Calculated properties

Q: What does r²SCAN give for MgRuGa (Pmmm, No. 47) (biaxial ε∥ = +2.4%, (100) plane)?
A: The lattice constant a is 2.888 Å, the lattice constant b is 4.121 Å, the lattice constant c is 4.672 Å, the density is 5.827 g/cm³, the mean distance to the nearest neighbour is 2.593 Å and the shortest distance from Ru to its first shell of neighbours is 2.516 Å.